Formula  Space group  System  Functional  Remark  Result
CaLa<sub>2</sub>Ga  P4/mmm, #123  (221) slab  r2SCAN  -  work function Φ 2.6 eV
Li2Mn2O7  C2/c  -  HSE06  -  theoretical VBM–CBM gap 1.8 eV
Mg<sub>2</sub>Zn<sub>16</sub>P<sub>6</sub>Se<sub>9</sub>  F222, #22  -  r2SCAN  -  optical dielectric constant calculated with r2SCAN 7.74
Ni<sub>3</sub>Ti<sub>5</sub>GeO<sub>15</sub>  P2<sub>1</sub>, #4  -  r²SCAN+U  -  B<sub>0</sub> 185 GPa
Ca<sub>4</sub>Fe<sub>14</sub>O<sub>25</sub>  R32, #155  -  r²SCANh  the magnetic order is undecided  largest local moment 3.96 μB; spontaneous magnetization 0.48 T; energy by which FM order is favored over the best competing order -181 meV per magnetic atom
Sr3Ga3Ge2TaO14  P321  -  HSE06  -  formation energy per atom -2.5 eV atom⁻¹
Cs<sub>4</sub>PdTe<sub>2</sub>Br<sub>2</sub>  Cmmm, #65  (110) slab, alternative termination  r²SCAN+rVV10  may be polar  γ<sub>surf</sub> 0.4 J m-2
NiPt<sub>2</sub>  P-3m1, #164  -  PBEsol  -  G-modulus 96 GPa; modulus of elasticity in tension 258 GPa
Cs<sub>2</sub>InGaSe<sub>4</sub>  C2, #5  (130) slab  r2SCAN  -  γ<sub>surf</sub> 0.2 J m-2
Hf<sub>4</sub>N  P-3m1, #164  (01-12) slab  r2SCAN  -  γ<sub>surf</sub> 1.8 J m-2
Ga<sub>12</sub>O<sub>17</sub>  C2/m, #12  -  r2SCAN  -  B<sub>0</sub> 118 GPa
Dy<sub>7</sub>O<sub>9</sub>F<sub>3</sub>  R3, #146  -  r2SCAN  -  B<sub>0</sub> 148 GPa
GaAl<sub>2</sub>P<sub>3</sub>  Cc, #9  -  r2SCAN  -  crystal density 2.93 g/cm^3; energy relative to competing phases 3 meV atom⁻¹; E<sub>coh</sub> 4.03 eV atom⁻¹
Mg<sub>6</sub>Hf<sub>13</sub>N<sub>19</sub>  R-3, #148  -  r2SCAN  -  formation energy per atom -1.8 eV atom⁻¹
ScInSe<sub>2</sub>  R-3m, #166  -  HSE06  -  theoretical VBM–CBM gap 0.5 eV
MnZn<sub>6</sub>In<sub>16</sub>PbSn<sub>8</sub>Sb<sub>32</sub>  P-42m, #111  -  r²SCAN+rVV10  -  crystal density 5.68 g/cm^3; energy relative to competing phases 32 meV atom⁻¹; E<sub>coh</sub> 2.86 eV atom⁻¹; density of states at the Fermi level 0.08 per eV per atom
ScNi<sub>3</sub>Cu<sub>2</sub>  P2<sub>1</sub>3, #198  (201) slab  r2SCAN  -  work function Φ 4.2 eV
Sr10Al4Si6O  Immm  -  r2SCAN  -  magnetic moment per atom 0.0 μB/atom
Hf<sub>3</sub>CN<sub>2</sub>  Immm, #71  He at an interstitial site  r2SCAN  -  binding energy (BE) of one additional He atom -4.26 eV; lattice volume expansion due to a single helium interstitial 5.7 Å^3; He-induced change in net cell magnetic moment (one atom added) 0.00 μB
CuHf<sub>2</sub>CS<sub>2</sub>  P3m1, #156  (0001) slab, slab: large  r2SCAN  -  fluorine adsorption energy calculated with the r²SCAN functional -1.79 eV
YB<sub>3</sub>O<sub>6</sub>  P2<sub>1</sub>/c, #14  -  r²SCAN+rVV10  -  theoretical minimum direct energy gap 6.36 eV
Mo<sub>3</sub>Si<sub>4</sub>  I4/mmm, #139  (112) slab  r2SCAN  -  work function Φ 4.2 eV
PrAl2N3  Cmc21  -  r2SCAN  4f levels left out  theoretical minimum direct energy gap 2.12 eV
Na<sub>2</sub>TaW<sub>5</sub>N<sub>8</sub>  Pmmn, #59  -  r2SCAN  -  G-modulus 166 GPa; modulus of elasticity in tension 408 GPa
Y<sub>2</sub>Ru<sub>3</sub>Ga  R-3m, #166  -  r2SCAN  -  theoretical VBM–CBM gap 0.0 eV
ordered AlSb<sub>0.5</sub>P<sub>0.5</sub>  I-42d, #122  -  r2SCAN  -  static relative permittivity ε<sub>r</sub> screening a point charge 10.9
Nd<sub>3</sub>AsSe<sub>3</sub>  I4<sub>1</sub>32, #214  -  r²SCAN+rVV10  -  B<sub>0</sub> 50 GPa
Hf<sub>4</sub>CN<sub>3</sub>  Pm-3m, #221  -  r2SCAN  -  magnetic moment per atom 0.0 μB/atom
LiPd<sub>2</sub>Si  Fm-3m, #225  -  r2SCAN  -  crystal density 7.99 g/cm^3; energy relative to competing phases -28 meV atom⁻¹; E<sub>coh</sub> 4.29 eV atom⁻¹; density of states at the Fermi level 0.38 per eV per atom
LiSn<sub>2</sub>O<sub>3</sub>(OH)<sub>3</sub>  P1, #1  -  r²SCAN+rVV10  -  theoretical VBM–CBM gap 3.6 eV
K<sub>3</sub>NaRu<sub>2</sub>O<sub>8</sub>  C2/c, #15  -  r2SCAN  -  crystal density 3.38 g/cm^3; energy relative to competing phases 21 meV atom⁻¹; E<sub>coh</sub> 4.26 eV atom⁻¹
MgTiO<sub>2</sub>  R-3m, #166  -  HSE06  -  largest local moment 1.14 μB; spontaneous magnetization 0.00 T